Relaxed structures from a DFT study of interstitial Ag at the Lomer edge dislocation in Ge (Fd-3m)

They can include metastable forms and reference structures, such as a clean host or a free molecule. Learned potentials proposed many of the starting structures, and made any amorphous part.

The defect in the dipole's cell (AgGe560, charge -1), relaxed in r2SCAN:
561
Lattice="19.962 -20.1924 -2.0262 19.9653 20.1924 1.9898 0 0 16.0607" pbc="T T T"
Ge 30.608 -4.807 -0.064
Ge 33.49 -0.525 -0.052
Ge 20.062 -18.029 -0.021
Ge 22.164 -16.583 -0.024
Ge 18.19 -16.534 -0.016
Ge 20.497 -12.265 -0.02
Ge 24.509 -12.27 -0.026
Ge 16.588 -12.21 -0.017
Ge 12.657 -12.085 -0.013
Ge 10.641 -10.763 -0.012
Ge 14.662 -10.763 -0.016
Ge 18.562 -10.792 -0.019
Ge 22.508 -10.818 -0.023
Ge 26.577 -10.847 -0.029
Ge 8.648 -6.77 -0.01
Ge 12.645 -6.768 -0.014
Ge 16.523 -6.605 -0.017
Ge 20.399 -6.494 -0.021
Ge 24.427 -6.462 -0.029
Ge 28.549 -6.324 -0.036
Ge 32.665 -6.323 -0.041
Ge 10.646 -5.472 -0.012
Ge 6.784 -5.262 -0.01
Ge 14.511 -5.261 -0.015
Ge 18.363 -5.056 -0.019
Ge 22.341 -5.035 -0.024
Ge 26.395 -4.965 -0.04
Ge 34.82 -4.962 -0.049
Ge 9.404 -1.307 -0.012
Ge 11.896 -1.306 -0.013
Ge 5.643 -0.819 -0.008
Ge 15.655 -0.818 -0.018
Ge 1.622 -0.743 -0.006
Ge 19.671 -0.745 -0.023
Ge 23.676 -0.695 -0.026
Ge 37.531 -0.691 -0.044
Ge 27.704 -0.524 -0.048
Ag 30.585 -0.861 1.098
Ge 19.695 -19.436 1.986
Ge 22.344 -15.151 1.985
Ge 18.369 -15.121 1.992
Ge 20.405 -13.689 1.988
Ge 24.434 -13.734 1.982
Ge 16.523 -13.579 1.993
Ge 10.644 -9.425 1.996
Ge 14.663 -9.422 1.992
Ge 18.563 -9.397 1.989
Ge 22.506 -9.368 1.985
Ge 26.573 -9.347 1.979
Ge 30.607 -9.337 1.976
Ge 8.63 -8.102 1.997
Ge 12.658 -8.1 1.993
Ge 16.59 -7.977 1.991
Ge 20.495 -7.92 1.988
Ge 24.509 -7.92 1.983
Ge 28.585 -7.829 1.977
Ge 10.649 -4.17 1.995
Ge 6.874 -3.9 1.997
Ge 14.426 -3.899 1.993
Ge 18.177 -3.639 1.989
Ge 22.144 -3.607 1.984
Ge 26.208 -3.527 1.975
Ge 35.002 -3.519 1.965
Ge 30.609 -3.337 1.973
Ge 8.876 -2.595 1.996
Ge 12.421 -2.596 1.995
Ge 5.195 -2.215 1.999
Ge 16.105 -2.214 1.99
Ge 20.05 -2.147 1.985
Ge 24.044 -2.101 1.985
Ge 37.173 -2.102 1.966
Ge 28.114 -1.933 1.977
Ge 33.082 -1.94 1.971
Ge 8.281 1.975 1.998
Ge 13.017 1.975 1.992
Ge 4.115 2.117 2.004
Ge 17.174 2.118 1.986
Ge 21.178 2.164 1.985
Ge 25.111 2.241 1.988
Ge 36.088 2.24 1.979
Ge 28.819 2.622 2.002
Ge 32.383 2.618 1.999
Ge 10.649 3.245 1.995
Ge 6.309 3.501 1.999
Ge 14.983 3.506 1.99
Ge 19.082 3.616 1.987
Ge 23.046 3.663 1.986
Ge 26.805 3.912 1.982
Ge 34.395 3.912 1.978
Ge 30.602 4.183 1.982
Ge 8.625 7.827 1.996
Ge 12.667 7.829 1.992
Ge 16.742 7.928 1.988
Ge 20.751 7.933 1.983
Ge 24.66 7.983 1.981
Ge 28.593 8.106 1.98
Ge 10.646 9.338 1.993
Ge 14.676 9.35 1.991
Ge 18.742 9.38 1.985
Ge 22.687 9.404 1.982
Ge 26.586 9.428 1.98
Ge 24.736 13.587 1.981
Ge 16.829 13.737 1.986
Ge 20.859 13.702 1.984
Ge 22.898 15.137 1.982
Ge 18.919 15.161 1.986
Ge 20.058 -18.031 3.995
Ge 22.161 -16.584 3.991
Ge 18.184 -16.539 3.997
Ge 20.497 -12.264 3.996
Ge 24.509 -12.269 3.99
Ge 16.589 -12.208 4
Ge 12.657 -12.084 4.003
Ge 10.641 -10.763 4.004
Ge 14.662 -10.763 4
Ge 18.563 -10.791 3.998
Ge 22.508 -10.818 3.993
Ge 26.577 -10.846 3.988
Ge 8.648 -6.77 4.005
Ge 12.645 -6.769 4.001
Ge 16.523 -6.605 3.999
Ge 20.4 -6.494 3.995
Ge 24.429 -6.46 3.991
Ge 28.549 -6.318 3.987
Ge 32.663 -6.315 3.983
Ge 10.646 -5.472 4.003
Ge 6.784 -5.262 4.005
Ge 14.511 -5.261 4
Ge 18.363 -5.056 3.997
Ge 22.341 -5.036 3.993
Ge 26.396 -4.961 3.996
Ge 34.819 -4.958 3.984
Ge 30.607 -4.789 4.039
Ge 9.403 -1.307 4.003
Ge 11.896 -1.306 4.002
Ge 5.64 -0.819 4.008
Ge 15.658 -0.818 3.998
Ge 1.613 -0.743 4.011
Ge 19.679 -0.746 3.994
Ge 23.697 -0.693 3.995
Ge 37.51 -0.689 3.977
Ge 27.777 -0.536 4.001
Ge 33.422 -0.537 3.994
Ge 7.869 0.56 4.006
Ge 13.43 0.561 4
Ge 3.766 0.7 4.011
Ge 17.529 0.706 3.994
Ge 21.551 0.762 3.992
Ge 25.557 0.843 3.995
Ge 35.644 0.84 3.985
Ge 29.349 1.302 3.985
Ge 31.852 1.302 3.982
Ge 10.647 4.78 4.003
Ge 6.443 4.962 4.008
Ge 14.847 4.965 3.998
Ge 18.901 5.046 3.994
Ge 22.872 5.075 3.993
Ge 26.734 5.271 3.993
Ge 34.474 5.271 3.987
Ge 30.605 5.484 3.991
Ge 8.6 6.313 4.005
Ge 12.694 6.316 4.001
Ge 16.814 6.465 3.997
Ge 20.838 6.51 3.993
Ge 24.72 6.614 3.991
Ge 28.602 6.775 3.989
Ge 32.607 6.777 3.985
Ge 14.68 10.85 4
Ge 18.747 10.83 3.994
Ge 22.691 10.799 3.99
Ge 26.59 10.769 3.988
Ge 24.665 12.216 3.989
Ge 16.745 12.278 3.996
Ge 20.76 12.276 3.991
Ge 12.667 12.365 4
Ge 19.116 16.591 3.995
Ge 23.088 16.554 3.991
Ge 21.214 18.044 3.992
Ge 19.689 -19.438 6
Ge 22.343 -15.152 6
Ge 18.365 -15.124 6.005
Ge 20.403 -13.691 6.003
Ge 24.433 -13.734 5.997
Ge 16.519 -13.583 6.006
Ge 10.645 -9.426 6.012
Ge 14.663 -9.422 6.008
Ge 18.562 -9.397 6.006
Ge 22.507 -9.367 6.001
Ge 26.575 -9.346 5.995
Ge 30.607 -9.331 5.992
Ge 8.63 -8.102 6.013
Ge 12.657 -8.101 6.009
Ge 16.589 -7.977 6.007
Ge 20.495 -7.921 6.004
Ge 24.509 -7.92 6
Ge 28.584 -7.824 5.998
Ge 10.648 -4.17 6.01
Ge 6.872 -3.899 6.012
Ge 14.427 -3.898 6.008
Ge 18.18 -3.639 6.004
Ge 22.154 -3.605 6
Ge 26.253 -3.494 5.997
Ge 34.957 -3.491 5.987
Ge 30.603 -3.216 6.008
Ge 8.875 -2.595 6.011
Ge 12.422 -2.596 6.01
Ge 5.192 -2.215 6.015
Ge 16.107 -2.214 6.006
Ge 20.056 -2.149 6.001
Ge 24.061 -2.106 6.001
Ge 37.153 -2.106 5.983
Ge 28.218 -1.962 5.997
Ge 32.988 -1.963 5.991
Ge 8.28 1.975 6.014
Ge 13.018 1.975 6.007
Ge 4.113 2.117 6.019
Ge 17.177 2.118 6.001
Ge 21.182 2.162 6.001
Ge 25.121 2.232 6.002
Ge 36.078 2.232 5.993
Ge 28.828 2.599 5.996
Ge 32.376 2.598 5.993
Ge 10.648 3.245 6.01
Ge 6.308 3.5 6.015
Ge 14.985 3.505 6.005
Ge 19.085 3.615 6.002
Ge 23.053 3.658 6
Ge 26.818 3.9 5.994
Ge 34.384 3.901 5.989
Ge 30.602 4.171 5.991
Ge 8.625 7.828 6.012
Ge 12.667 7.83 6.009
Ge 16.742 7.928 6.004
Ge 20.75 7.933 6
Ge 24.659 7.985 5.998
Ge 28.592 8.107 5.996
Ge 10.646 9.339 6.012
Ge 14.676 9.351 6.008
Ge 18.742 9.38 6.002
Ge 22.686 9.405 5.998
Ge 26.586 9.429 5.997
Ge 24.737 13.587 5.996
Ge 16.827 13.741 6.005
Ge 20.859 13.702 6.001
Ge 22.898 15.137 5.998
Ge 18.919 15.161 6.003
Ge 20.057 -18.031 8.008
Ge 22.16 -16.585 8.006
Ge 18.18 -16.543 8.01
Ge 20.498 -12.263 8.009
Ge 24.509 -12.269 8.005
Ge 16.585 -12.212 8.015
Ge 12.656 -12.089 8.017
Ge 10.642 -10.765 8.019
Ge 14.661 -10.765 8.015
Ge 18.561 -10.793 8.013
Ge 22.508 -10.817 8.008
Ge 26.577 -10.845 8.003
Ge 8.648 -6.769 8.02
Ge 12.645 -6.768 8.016
Ge 16.524 -6.604 8.014
Ge 20.401 -6.493 8.01
Ge 24.432 -6.455 8.004
Ge 28.556 -6.303 8.002
Ge 32.655 -6.302 7.997
Ge 10.646 -5.472 8.018
Ge 6.783 -5.261 8.02
Ge 14.511 -5.261 8.015
Ge 18.364 -5.056 8.012
Ge 22.343 -5.035 8.008
Ge 26.399 -4.954 8.004
Ge 34.814 -4.952 7.994
Ge 30.606 -4.768 8.005
Ge 9.403 -1.307 8.018
Ge 11.896 -1.306 8.017
Ge 5.638 -0.819 8.023
Ge 15.66 -0.818 8.013
Ge 1.609 -0.743 8.026
Ge 19.683 -0.746 8.009
Ge 23.706 -0.694 8.008
Ge 37.501 -0.689 7.991
Ge 27.806 -0.55 8.004
Ge 33.396 -0.548 7.999
Ge 7.868 0.559 8.021
Ge 13.431 0.561 8.015
Ge 3.763 0.7 8.026
Ge 17.532 0.705 8.008
Ge 21.558 0.759 8.007
Ge 25.578 0.831 8.003
Ge 35.627 0.83 7.994
Ge 29.354 1.305 7.999
Ge 31.849 1.306 7.997
Ge 10.647 4.78 8.018
Ge 6.443 4.962 8.023
Ge 14.848 4.964 8.013
Ge 18.903 5.045 8.009
Ge 22.876 5.07 8.006
Ge 26.737 5.266 8.002
Ge 34.471 5.266 7.997
Ge 30.605 5.476 7.999
Ge 8.599 6.313 8.021
Ge 12.694 6.316 8.016
Ge 16.815 6.465 8.012
Ge 20.841 6.507 8.008
Ge 24.723 6.61 8.003
Ge 28.604 6.771 8.002
Ge 32.605 6.772 7.998
Ge 18.746 10.832 8.009
Ge 22.692 10.799 8.007
Ge 26.591 10.769 8.005
Ge 14.678 10.851 8.016
Ge 24.665 12.216 8.005
Ge 16.744 12.279 8.013
Ge 20.76 12.276 8.008
Ge 12.669 12.37 8.02
Ge 19.104 16.595 8.011
Ge 23.084 16.555 8.006
Ge 21.207 18.043 8.008
Ge 19.692 -19.437 10.015
Ge 22.343 -15.152 10.013
Ge 18.369 -15.121 10.013
Ge 20.405 -13.689 10.014
Ge 24.434 -13.735 10.011
Ge 16.518 -13.585 10.023
Ge 10.644 -9.425 10.025
Ge 14.663 -9.422 10.022
Ge 18.563 -9.396 10.019
Ge 22.507 -9.366 10.015
Ge 26.576 -9.343 10.01
Ge 30.607 -9.329 10.007
Ge 8.63 -8.102 10.027
Ge 12.657 -8.1 10.024
Ge 16.589 -7.977 10.021
Ge 20.495 -7.92 10.018
Ge 24.51 -7.918 10.013
Ge 28.585 -7.819 10.009
Ge 10.648 -4.169 10.026
Ge 6.872 -3.899 10.027
Ge 14.428 -3.897 10.023
Ge 18.181 -3.638 10.019
Ge 22.156 -3.604 10.014
Ge 26.256 -3.495 10.011
Ge 34.954 -3.49 10
Ge 30.603 -3.231 10.01
Ge 8.875 -2.595 10.026
Ge 12.422 -2.596 10.025
Ge 5.191 -2.216 10.03
Ge 16.108 -2.214 10.021
Ge 20.058 -2.149 10.016
Ge 24.065 -2.107 10.015
Ge 37.15 -2.107 9.996
Ge 28.225 -1.967 10.008
Ge 32.98 -1.968 10.002
Ge 8.28 1.975 10.028
Ge 13.018 1.974 10.022
Ge 4.112 2.116 10.034
Ge 17.178 2.117 10.015
Ge 21.184 2.161 10.013
Ge 25.13 2.226 10.009
Ge 36.073 2.227 10.001
Ge 28.826 2.603 10.001
Ge 32.379 2.601 9.999
Ge 10.649 3.245 10.025
Ge 6.308 3.5 10.03
Ge 14.985 3.504 10.02
Ge 19.086 3.614 10.016
Ge 23.058 3.652 10.012
Ge 26.818 3.902 10.01
Ge 34.385 3.903 10.005
Ge 30.603 4.171 10.006
Ge 8.626 7.829 10.027
Ge 12.666 7.831 10.023
Ge 16.742 7.928 10.019
Ge 20.749 7.935 10.012
Ge 24.662 7.981 10.012
Ge 28.594 8.102 10.01
Ge 10.646 9.342 10.026
Ge 14.676 9.352 10.023
Ge 18.741 9.381 10.015
Ge 22.688 9.402 10.013
Ge 26.588 9.426 10.011
Ge 24.735 13.588 10.011
Ge 16.823 13.744 10.019
Ge 20.857 13.704 10.015
Ge 22.896 15.138 10.013
Ge 18.915 15.162 10.017
Ge 20.062 -18.029 12.021
Ge 22.163 -16.584 12.02
Ge 18.192 -16.531 12.02
Ge 20.497 -12.265 12.024
Ge 24.509 -12.27 12.018
Ge 16.588 -12.209 12.028
Ge 12.656 -12.085 12.031
Ge 10.641 -10.763 12.033
Ge 14.662 -10.764 12.03
Ge 18.562 -10.792 12.027
Ge 22.507 -10.819 12.021
Ge 26.576 -10.847 12.014
Ge 8.648 -6.77 12.035
Ge 12.645 -6.768 12.031
Ge 16.524 -6.605 12.029
Ge 20.401 -6.493 12.024
Ge 24.432 -6.455 12.019
Ge 28.557 -6.305 12.018
Ge 32.655 -6.302 12.014
Ge 10.646 -5.472 12.033
Ge 6.783 -5.262 12.035
Ge 14.511 -5.261 12.03
Ge 18.364 -5.056 12.027
Ge 22.343 -5.035 12.021
Ge 26.399 -4.955 12.017
Ge 34.814 -4.952 12.006
Ge 30.605 -4.764 12.018
Ge 9.403 -1.307 12.034
Ge 11.896 -1.306 12.032
Ge 5.639 -0.818 12.038
Ge 15.658 -0.818 12.027
Ge 1.611 -0.743 12.04
Ge 19.681 -0.747 12.024
Ge 23.702 -0.694 12.02
Ge 37.505 -0.689 12.003
Ge 27.8 -0.554 12.012
Ge 33.403 -0.552 12.008
Ge 7.869 0.559 12.036
Ge 13.43 0.561 12.03
Ge 3.764 0.7 12.041
Ge 17.531 0.705 12.024
Ge 21.555 0.76 12.022
Ge 25.572 0.831 12.016
Ge 35.632 0.83 12.007
Ge 29.355 1.295 11.997
Ge 31.848 1.296 11.995
Ge 10.648 4.779 12.032
Ge 6.444 4.962 12.037
Ge 14.848 4.965 12.027
Ge 18.902 5.045 12.022
Ge 22.871 5.075 12.013
Ge 26.739 5.262 12.02
Ge 34.468 5.262 12.016
Ge 30.606 5.475 12.012
Ge 8.6 6.313 12.034
Ge 12.694 6.316 12.03
Ge 16.816 6.464 12.026
Ge 20.839 6.51 12.018
Ge 24.724 6.608 12.021
Ge 28.604 6.77 12.019
Ge 32.606 6.772 12.015
Ge 18.746 10.831 12.024
Ge 22.691 10.799 12.02
Ge 26.591 10.769 12.018
Ge 14.677 10.854 12.03
Ge 24.665 12.216 12.019
Ge 16.744 12.28 12.026
Ge 20.759 12.276 12.021
Ge 12.666 12.375 12.031
Ge 19.102 16.595 12.025
Ge 23.083 16.555 12.021
Ge 21.205 18.043 12.023
Ge 19.707 -19.434 14.03
Ge 22.344 -15.151 14.029
Ge 18.367 -15.122 14.034
Ge 20.404 -13.69 14.032
Ge 24.434 -13.734 14.026
Ge 16.521 -13.581 14.035
Ge 10.645 -9.425 14.041
Ge 14.664 -9.422 14.037
Ge 18.563 -9.396 14.034
Ge 22.506 -9.369 14.029
Ge 26.573 -9.349 14.022
Ge 30.607 -9.335 14.019
Ge 8.63 -8.101 14.042
Ge 12.658 -8.1 14.039
Ge 16.59 -7.977 14.036
Ge 20.495 -7.92 14.032
Ge 24.508 -7.922 14.024
Ge 28.582 -7.83 14.017
Ge 10.648 -4.17 14.041
Ge 6.873 -3.9 14.042
Ge 14.427 -3.898 14.038
Ge 18.179 -3.639 14.034
Ge 22.15 -3.605 14.028
Ge 26.246 -3.495 14.023
Ge 34.964 -3.49 14.014
Ge 30.603 -3.22 14.031
Ge 8.875 -2.595 14.041
Ge 12.422 -2.596 14.04
Ge 5.193 -2.215 14.045
Ge 16.106 -2.214 14.036
Ge 20.053 -2.148 14.032
Ge 24.055 -2.104 14.029
Ge 37.159 -2.105 14.01
Ge 28.207 -1.956 14.028
Ge 32.997 -1.958 14.021
Ge 8.281 1.975 14.043
Ge 13.017 1.975 14.037
Ge 4.115 2.117 14.048
Ge 17.175 2.119 14.03
Ge 21.179 2.164 14.027
Ge 25.105 2.241 14.009
Ge 36.094 2.239 14.003
Ge 28.834 2.6 13.992
Ge 32.369 2.597 13.992
Ge 10.649 3.245 14.04
Ge 6.309 3.501 14.044
Ge 14.984 3.506 14.034
Ge 19.083 3.616 14.031
Ge 23.045 3.667 14.02
Ge 26.814 3.895 14.03
Ge 34.387 3.896 14.027
Ge 30.603 4.175 14.027
Ge 8.625 7.828 14.041
Ge 12.667 7.83 14.037
Ge 16.742 7.926 14.032
Ge 20.751 7.932 14.028
Ge 24.66 7.984 14.026
Ge 28.593 8.106 14.024
Ge 10.646 9.34 14.038
Ge 14.677 9.35 14.035
Ge 18.743 9.379 14.03
Ge 22.686 9.404 14.027
Ge 26.587 9.428 14.026
Ge 24.736 13.588 14.026
Ge 16.823 13.744 14.034
Ge 20.858 13.703 14.03
Ge 22.897 15.137 14.028
Ge 18.916 15.161 14.031
Ge 13.428 0.562 16.045
Ge 17.525 0.707 16.038
Ge 21.541 0.763 16.036
Ge 25.508 0.869 16.025
Ge 35.691 0.862 16.018
Ge 29.301 1.334 16.049
Ge 31.896 1.331 16.048
Ge 10.647 4.779 16.048
Ge 14.848 4.964 16.042
Ge 18.901 5.045 16.038
Ge 22.874 5.073 16.034
Ge 26.736 5.269 16.032
Ge 34.471 5.268 16.028
Ge 30.605 5.481 16.033
Ge 8.599 6.313 16.049
Ge 12.694 6.316 16.045
Ge 16.814 6.465 16.042
Ge 20.84 6.508 16.037
Ge 24.721 6.612 16.033
Ge 28.603 6.774 16.032
Ge 32.605 6.776 16.029
Ge 14.681 10.847 16.042
Ge 18.748 10.829 16.037
Ge 22.691 10.799 16.035
Ge 26.591 10.769 16.033
Ge 24.665 12.216 16.034
Ge 16.746 12.276 16.038
Ge 20.76 12.276 16.036
Ge 12.671 12.364 16.038
Ge 19.107 16.593 16.039
Ge 23.085 16.555 16.036
Ge 21.209 18.043 16.038
Ge 7.871 0.56 16.051
Ge 3.771 0.701 16.056
Ge 6.443 4.962 16.053
